Computed values

reaction Ti(N(CH3)2)2Cl2(g) → 1/2 TiN(s) + C(s) + 1/2 TiCl4(g) + 3/4 N2(g) + 3 CH4(g) / r2SCAN+rVV10//rev-vdW-DF2 (remark: this method missed its lab check, putting depositions too far uphill) / reaction energy (electronic): -1.72 eV / Gibbs free energy change at 200 °C for gaseous reactants and products each at 1 bar: -3.92 eV / Gibbs free energy change at 300 °C for gaseous reactants and products each at 1 bar: -4.32 eV / Gibbs free energy change at 400 °C for gaseous reactants and products each at 1 bar: -4.71 eV
reaction 19/2 ScSi(s) + Sc(MeCp)3(g) → 21/2 ScH2(s) + 19/2 SiC(s) + 17/2 C(s) / RPBE//rev-vdW-DF2 (remark: this method missed its lab check, putting depositions too far uphill) / reaction energy (electronic): -2.42 eV / Gibbs free energy change at 200 °C for gaseous reactants and products each at 1 bar: -1.66 eV / Gibbs free energy change at 300 °C for gaseous reactants and products each at 1 bar: -1.08 eV / Gibbs free energy change at 400 °C for gaseous reactants and products each at 1 bar: -0.51 eV